Task: estimate the r²SCAN+rVV10 result for the band of the antisymmetric C-H stretch of CH3 bonded to N (2 modes per cell) at the reacting site after the step NMe2* → MeN=CH2* + H* (earlier: NMe2 is adsorbed alone) on bare Mo(110) surface (1.1 nm² cell) (remark: not checked against measurements; the product may have lower forms).
Answer: per-cell infrared absorption intensity for light polarized normal to the surface 5.1 km/mol

Q: What does rev-vdW-DF2 give for the band of the antisymmetric C-H stretch of CH2 bonded to C and N (mixed with the antisymmetric C-H stretch of CH3 bonded to N; one mode per cell) at the reacting site after the step (O)2Hf(NEtMe)2* + H2O → (O)2Hf(NEtMe)(OH)* + HNEtMe (earlier: Hf(NEtMe)4 binds at O-H and loses NEtMe as HNEtMe, then the grafted group loses NEtMe as HNEtMe to another O-H) on amorphous SiO2 with 4.1 OH per nm² (1.5 nm² cell) (remark: not checked against measurements; one small patch, and a learned potential made the glass; the product may have lower forms)?
A: The per-cell infrared absorption intensity for light polarized normal to the surface is 1.5 km/mol.

Task: estimate the DFT-PBEsol result for the band of the antisymmetric Ti-N stretch of N bonded to Hf and five Ti (one mode per cell) at the reacting site after the step HfCl4 → HfCl3* + Cl* on bare TiN(100) (1.2 nm² cell) (remark: not checked against measurements; the product may have lower forms).
Answer: per-cell infrared absorption intensity for light polarized normal to the surface 0.0 km/mol

Task: estimate the DFT-PBEsol result for the band of the antisymmetric Al-O stretch of O bonded to three Al (one mode per cell) at the reacting site after the step O-SiMe3* + Al2Me6 → O-Al2Me5* + SiMe4 (earlier: SiMe3(NMe2) binds at O-H and loses NMe2 as HNMe2) on hydroxylated α-Al₂O₃(0001) (15.3 bridging OH/nm²) (1.4 nm² cell) (remark: not checked against measurements; the product may have lower forms).
Answer: per-cell infrared absorption intensity for light polarized normal to the surface 23 km/mol

Task: estimate the DFT-PBEsol result for the band of the rock of CH3 bonded to N (mixed with the antisymmetric N-C stretch of CH3 bonded to N; the 2nd highest in wavenumber of 4 such; 10 modes per cell) at the reacting site after the step Hf(NMe2)4 → Hf(NMe2)3* + NMe2* on bare Ru(0001) surface (1.0 nm² cell) (remark: not checked against measurements; the product may have lower forms).
Answer: per-cell infrared absorption intensity for light polarized normal to the surface 3.2 km/mol

Task: estimate the DFT-PBEsol result for the band of the rock of CH3 bonded to Si (the highest in wavenumber of 3 such; 2 modes per cell) at the reacting site after the step SiMe2(NMe2)2 → SiMe2(NMe2)* + NMe2* on clean monoclinic HfO₂(-111) surface (1.3 nm² cell) (remark: not checked against measurements; the product may have lower forms).
Answer: per-cell infrared absorption intensity for light polarized normal to the surface 3.2 km/mol

Task: estimate the r²SCAN+rVV10 result for the band of the bend of SiH bonded to three Si (6 modes per cell) beside the reacting site before the step SiHCl3(g) → SiHCl2* + Cl* (at two bonded surface atoms (bare Si and bare Si)) on otherwise hydrogen-terminated Si(110) surface (1.3 nm² cell) (remark: not checked against measurements).
Answer: per-cell infrared absorption intensity for light polarized normal to the surface 3.7 km/mol

Task: estimate the rev-vdW-DF2 result for the band of the twist of NH2 bonded to Hf and Si (mixed with the wag of NH2 bonded to Hf and Si; the higher in wavenumber of 2 such; one mode per cell) at the reacting site before the step N-HfCl(NH2)2* + NH3 → N-Hf(NH2)3* + HCl (earlier: HfCl4 binds at N-H and loses Cl as HCl, then NH3 replaces the grafted group's Cl with NH2, releasing HCl (twice)) on (0001) surface of β-Si₃N₄ bearing 6.0 NH₂ and 6.0 NH per square nanometer (1.5 nm² cell) (remark: not checked against measurements).
Answer: per-cell infrared absorption intensity for light polarized normal to the surface 4.2 km/mol

Q: What does r²SCAN+rVV10 give for the band of the O-H stretch of hydrogen-bonded OH bonded to Si (the 2nd highest in wavenumber of 3 such; one mode per cell) at the reacting site after the step O-H* + HfCl4 → O-HfCl3* + HCl on 4H-SiC(0001) passivated with one OH group per surface silicon (1.0 nm² cell) (remark: not checked against measurements; an idealized termination; the product may have lower forms)?
A: The per-cell infrared absorption intensity for light polarized normal to the surface is 230 km/mol.

Task: estimate the r²SCAN+rVV10 result for the band of the scissor of CH2 bonded to C and Ir (mixed with the bend of CH bonded to two C and Ru; one mode per cell) at the reacting site after the step Ru(EtCp)2 → C14H17Ru* + H* (Ru(EtCp)2 dissociates at a C-H bond of an ethyl's CH3) on bare Ir(111) surface (1.0 nm² cell) (remark: not checked against measurements; the product may have lower forms).
Answer: per-cell infrared absorption intensity for light polarized normal to the surface 0.1 km/mol

Q: What does DFT-PBEsol give for the band of the antisymmetric Mo-O stretch of O bonded to Mo (mixed with the twist of NH2 bonded to Al and Mo; one mode per cell) at the reacting site after the step N-H* + MoO2Cl2 → N-MoO2Cl* + HCl on AlN(10-10) passivated with one NH₂ group on every outermost Al and one H atom on every outermost N (0.9 nm² cell) (remark: not checked against measurements; the product may have lower forms)?
A: The per-cell infrared absorption intensity for light polarized normal to the surface is 1.2 km/mol.

Task: estimate the DFT-PBEsol result for the band of the antisymmetric deformation of SiH3 bonded to O (mixed with the umbrella of SiH3 bonded to O; Si-O stretch of O bonded to Ga and Si; the higher in wavenumber of 2 such; one mode per cell) at the reacting site before the step O-SiH3* + H2O → O-SiH2(OH)* + H2 (earlier: SiH3(NiPr2) binds at O-H and loses NiPr2 as HNiPr2) on amorphous InGaZnO₄ surface carrying 6.9 × 10¹⁴ OH/cm² (1.2 nm² cell) (remark: not checked against measurements; one small patch, and a learned potential made the glass).
Answer: per-cell infrared absorption intensity for light polarized normal to the surface 8.3 km/mol